Formula & Space group & Theory & Result \\
\hline
Ag1 As1 Ba1 Te3 & P2₁/m & r2SCAN+rVV10 & average Bader charge of Ag 0.07 e; average Bader charge of Ba 1.38 e; average Bader charge of As 0.30 e; average Bader charge of Te -0.58 e \\
yttrium ruthenium silicide (Y$_{5}$RuSi$_{2}$) & No. 55 & r2SCAN & average Bader charge of Y 1.47 e; average Bader charge of Ru -2.75 e; average Bader charge of Si -2.29 e \\
ScAuZn11 & C2/m & r2SCAN & average Bader charge of Sc 1.54 e; average Bader charge of Au -1.09 e; average Bader charge of Zn -0.04 e \\
CsNa2BO3 & Pmmn & r2SCAN & average Bader charge of Cs 0.80 e; average Bader charge of Na 0.87 e; average Bader charge of B 2.37 e; average Bader charge of O -1.64 e \\
intermetallic Nb$_{2}$V$_{3}$Al & No. 194 & r2SCAN & average Bader charge of Nb 0.34 e; average Bader charge of V -0.14 e; average Bader charge of Al -0.26 e \\
intermetallic HfFeCo$_{2}$ & No. 166 & r2SCAN & average Bader charge of Hf 1.50 e; average Bader charge of Fe -0.21 e; average Bader charge of Co -0.64 e \\
Ni2TiSi & P63/mmc & r2SCAN & average Bader charge of Ni -0.82 e; average Bader charge of Ti 1.52 e; average Bader charge of Si 0.12 e \\
rubidium copper mercury chloride (Rb$_{2}$CuHgCl$_{6}$) & No. 139 & r2SCAN+U+rVV10 & average Bader charge of Rb 0.89 e; average Bader charge of Cu 0.99 e; average Bader charge of Hg 0.92 e; average Bader charge of Cl -0.62 e \\
yttrium magnesium zirconium nitride (Y$_{2}$MgZrN) & No. 123 & r2SCAN & average Bader charge of Y 1.24 e; average Bader charge of Mg 0.12 e; average Bader charge of Zr -0.52 e; average Bader charge of N -2.09 e \\
ordered Ba$_{0.5}$Sr$_{0.5}$Pt$_{4}$B & No. 191 & r2SCAN & average Bader charge of Ba 1.30 e; average Bader charge of Sr 1.48 e; average Bader charge of Pt -0.42 e; average Bader charge of B 0.30 e \\
indium gallium tin selenide (In$_{2}$GaSnSe$_{6}$) & No. 15 & r2SCAN+rVV10 & average Bader charge of In 1.18 e; average Bader charge of Ga 1.05 e; average Bader charge of Sn 1.09 e; average Bader charge of Se -0.75 e \\
intermetallic Sr$_{2}$ScAu$_{3}$Sn$_{4}$ & No. 115 & r2SCAN & average Bader charge of Sr 1.44 e; average Bader charge of Sc 1.51 e; average Bader charge of Au -1.14 e; average Bader charge of Sn -0.24 e \\
Sr3P2 & I-42d & r2SCAN+rVV10 & average Bader charge of Sr 1.37 e; average Bader charge of P -2.06 e \\
Li2HgGa2Br6 & P-1 & r2SCAN+rVV10 & average Bader charge of Li 0.91 e; average Bader charge of Hg -0.03 e; average Bader charge of Ga 1.00 e; average Bader charge of Br -0.63 e \\
barium nickel fluoride (Ba$_{2}$NiF$_{6}$) & No. 139 & r2SCAN+U & average Bader charge of Ba 1.72 e; average Bader charge of Ni 1.47 e; average Bader charge of F -0.82 e \\
GaZrSbO$_{6}$ & No. 102 & r2SCAN & average Bader charge of Ga 2.05 e; average Bader charge of Zr 2.73 e; average Bader charge of Sb 3.10 e; average Bader charge of O -1.31 e \\
intermetallic Pd$_{2}$AuBi & No. 123 & r2SCAN & average Bader charge of Pd -0.16 e; average Bader charge of Au -0.25 e; average Bader charge of Bi 0.57 e \\
Y$_{3}$GeC & No. 63 & r2SCAN & average Bader charge of Y 1.54 e; average Bader charge of Ge -2.15 e; average Bader charge of C -2.38 e \\
yttrium magnesium tin sulfide (Y$_{6}$MgSn$_{2}$S$_{14}$) & No. 143 & r2SCAN & average Bader charge of Y 2.06 e; average Bader charge of Mg 1.69 e; average Bader charge of Sn 1.63 e; average Bader charge of S -1.24 e \\
ScHfRh2 & P4/mmm & r2SCAN & average Bader charge of Sc 1.58 e; average Bader charge of Hf 1.65 e; average Bader charge of Rh -1.62 e \\
AgMo6Se4S4 & P1 & r2SCAN & average Bader charge of Ag 0.47 e; average Bader charge of Mo 0.96 e; average Bader charge of Se -0.67 e; average Bader charge of S -0.89 e \\
Zr2ZnSb & P21/m & r2SCAN & average Bader charge of Zr 1.29 e; average Bader charge of Zn -1.09 e; average Bader charge of Sb -1.50 e \\
zinc gallium oxide (ZnGa$_{5}$O$_{8}$) & No. 216 & r2SCAN & average Bader charge of Zn 1.29 e; average Bader charge of Ga 1.88 e; average Bader charge of O -1.34 e \\
intermetallic Au$_{2}$Sn & No. 139 & r2SCAN & average Bader charge of Au -0.41 e; average Bader charge of Sn 0.83 e \\
PdTe$_{2}$Se$_{2}$ & No. 12 & r2SCAN+rVV10 & average Bader charge of Pd -0.02 e; average Bader charge of Te 0.37 e; average Bader charge of Se -0.36 e \\
intermetallic Ni$_{2}$AuIn & No. 123 & r2SCAN & average Bader charge of Ni 0.00 e; average Bader charge of Au -0.69 e; average Bader charge of In 0.70 e \\
intermetallic Y$_{2}$NiPd$_{3}$Ga$_{4}$ & No. 115 & r2SCAN & average Bader charge of Y 1.80 e; average Bader charge of Ni -0.40 e; average Bader charge of Pd -1.16 e; average Bader charge of Ga 0.07 e \\
Pd2SnTe & P21/c & r2SCAN & average Bader charge of Pd -0.36 e; average Bader charge of Sn 0.68 e; average Bader charge of Te 0.05 e \\
Na$_{2}$ZnAsH & No. 11 & r2SCAN & average Bader charge of Na 0.83 e; average Bader charge of Zn 0.46 e; average Bader charge of As -1.49 e; average Bader charge of H -0.63 e \\
cesium strontium mercury fluoride (Cs$_{4}$SrHg$_{3}$F$_{12}$) & No. 229 & r2SCAN & average Bader charge of Cs 0.92 e; average Bader charge of Sr 1.69 e; average Bader charge of Hg 1.31 e; average Bader charge of F -0.78 e \\
scandium nickel boride (ScNi$_{6}$B$_{4}$) & No. 121 & r2SCAN & average Bader charge of Sc 1.60 e; average Bader charge of Ni -0.04 e; average Bader charge of B -0.34 e \\
intermetallic TaV$_{4}$Ga$_{3}$ & No. 71 & r2SCAN & average Bader charge of Ta 0.40 e; average Bader charge of V 0.43 e; average Bader charge of Ga -0.70 e \\